- bare wurtzite ZnO(10-10), ordered monolayer of the thiol C10H5F17S (R-SH → RS* + H*, R = 1H,1H,2H,2H-perfluorodecyl, H* on a surface anion), 2.39 molecules per nm², 2 per cell: rev-vdW-DF2 (remark: this kind of calculation missed its lab check) monolayer thickness (from the uncoated surface's top atom to the molecules', not counting H) 10.2 Å